CCSD(T)//PBE0-D3(BJ) run on gas-phase reaction Ir(MeCp)(chd) → Ir(chd) + MeCp, chd: 1,3-cyclohexadiene (remark: not checked against measurements) finished: bond dissociation enthalpy at 298 K = 524.6 kJ/mol
r2SCAN meta-GGA run on Pca2₁ ZrO₂ with 6.25% Fe on cation sites, compensated by vacancies on 1.56% of O sites, fully relaxed (zero stress), one Zr₃₀Fe₂O₆₃ SQS realization, single ferroelectric domain, Voigt axes 1 ∥ long lattice vector and 3 ∥ P counted from fluorite (remark: not checked against measurements) finished: elastic constant C44 = 73 GPa, elastic constant C55 = 66 GPa, elastic constant C66 = 102 GPa
transition-state theory on HSE06-D3(BJ)//r2SCAN+rVV10 run on Si(110):H with one H bonded to each outermost Si, reaction Si-H* + MoO2Cl2 → Si-MoO2Cl* + HCl (ligand exchange on a hydrogen-ended surface), lateral cell area of 1.25 nm² (remark: not checked against measurements) finished: log10 of the rate of crossing the barrier in s⁻¹ (from the gas at 1 Torr, per free site, 100 °C) = -15.3, log10 of the rate of crossing the barrier in s⁻¹ (from the gas at 1 Torr, per free site, 200 °C) = -11.9, log10 of the rate of crossing the barrier in s⁻¹ (from the gas at 1 Torr, per free site, 300 °C) = -9.6, log10 of the rate of crossing the barrier in s⁻¹ (from the gas at 1 Torr, per free site, 400 °C) = -7.9, log10 of the rate constant of crossing the barrier in s⁻¹ (from the adsorbed state, 100 °C) = -9.6, log10 of the rate constant of crossing the barrier in s⁻¹ (from the adsorbed state, 200 °C) = -4.9
LC-ωPBE-D3(BJ)/SMD//B3LYP-D4 with no outer waters and a literature proton hydration energy run on acid dissociation [Ni(OH)(H₂O)₅]⁺ ⇌ [Ni(OH)₂(H₂O)₄] + H⁺ in water (remark: the same calculation in ωB97M-V/SMD missed its lab check; the method's mean absolute error on like measurements is 4.1 log units) finished: pKa at 25 °C = 16.1